compound	symmetry	case	method	remark	result
AlB<sub>3</sub>N<sub>4</sub>	Pmm2	under 3 GPa	PBE+D3(BJ)	-	lattice constant a 2.628 Å; lattice constant b 6.194 Å; lattice constant c 4.692 Å; density 2.509 g/cm³; mean distance to the nearest neighbour 1.495 Å; shortest distance from B to its first shell of neighbours 1.362 Å
FeCa<sub>2</sub>SbO<sub>6</sub>	P2<sub>1</sub>/m	-	DFT-PBE	not the ground state	lattice constant a 5.507 Å; lattice constant b 7.769 Å; lattice constant c 5.666 Å; density 4.847 g/cm³; mean distance to the nearest neighbour 2.071 Å; β of the conventional cell 90.35 °